1. Ru6YAs4 (P-6m2), Si-on-As substitution (SiAs) (9-fold site), site fraction 1/12: PET-MAD-S 1.6 (machine-learned potential) substitution energy -0.9 eV